## hydroxylated anatase TiO2(001), with 4.7 terminal OH per nm², surface Ti atom (bonded to 6 O; 1.5 Å below the adsorbate-free surface's top heavy atom) beside reacted SiH2I2 (split into H2ISi (on O) and I (on Ti)), coverage 0.78 per nm²
r2SCAN+rVV10 results
remark: the real surface's full reconstruction is left out; other products may be lower
shortest bond length Ti-O: 1.72 Å
longest bond length Ti-O: 2.53 Å